Simulation summary

PBE gives an atomically thin sheet of Al$_{2}$BN$_{3}$ (biaxial in-plane strain ε = +1%) a strain energy of 5.069 meV per atom and an average in-plane stress (tensile positive) of 2.340 N/m.
AM05 gives CsO (#71) a calculated VBM–CBM gap of 1.87 eV.